{"compound": "monoclinic Cu1 F8 K2 Rb1", "space_group": "P2/m", "method": "DFT-r2SCAN", "theoretical band gap [eV]": 0.51}
{"compound": "monoclinic Se6 Sn1 Tl2 U2", "space_group": "C2/m", "method": "DFT-HSE06", "theoretical band gap [eV]": 1.77}
{"compound": "triclinic F12 K5 Np2", "space_group": "P-1", "method": "r2SCAN+U", "theoretical band gap [eV]": 0.00}
{"compound": "monoclinic Ba1 Be2 Cu1 F8", "space_group": "C2/m", "method": "DFT-HSE06", "theoretical band gap [eV]": 4.78}
{"compound": "triclinic C22H32N12O10Zn", "space_group": "P-1", "method": "DFT-HSE06", "theoretical band gap [eV]": 3.82}
{"compound": "Fr2NaHgF6", "space_group": "Fm-3m", "method": "DFT-r2SCAN", "theoretical band gap [eV]": 0.00}
{"compound": "triclinic B17 H17 S2", "space_group": "P-1", "method": "DFT-HSE06", "theoretical band gap [eV]": 3.90}
{"compound": "tetragonal P2 S8 Zr1", "space_group": "P-4n2", "method": "r2SCAN+rVV10", "theoretical band gap [eV]": 1.60}
{"compound": "Y2ZrFe9", "space_group": "R-3m", "method": "DFT-r2SCAN", "theoretical band gap [eV]": 0.00}
{"compound": "orthorhombic C1 Mg1 N2", "space_group": "Pnma", "method": "DFT-HSE06", "theoretical band gap [eV]": 5.72}
{"compound": "monoclinic Ba1 Ir4 S8", "space_group": "C2/m", "method": "DFT-HSE06", "theoretical band gap [eV]": 1.70}
{"compound": "cubic Ag1 Co2 Te4", "space_group": "Fd-3m", "method": "DFT-HSE06", "theoretical band gap [eV]": 0.00}